First-principles data

bare Mo(110) vs. amorphous Si3N4 (4.3 nm⁻² NH2, 4.3 nm⁻² NH), initial uptake of MoCl5 after the inhibitor aniline (100 Pa; a layer with a one-molecule gap in each cell wherever it stays), precursor at 10 Pa by transition-state theory on r2SCAN+rVV10 (no better than guessing on published processes) (remark: this method missed its lab check on sticking probabilities; first steps on ideal surfaces, not a film's selectivity; one patch of a glass that a learned potential made; the slab has a lower form; this approach missed its lab check on selectivity; uptake on Mo(110) may be too high; uptake on Si3N4 may be too high) → log10 of the uptake rate on Mo(110) over that on Si3N4 (250 °C) 0.0, log10 of the uptake rate on Mo(110) over that on Si3N4 (400 °C) 0.1, log10 of the uptake rate on Mo(110) over that on Si3N4 (550 °C) 0.5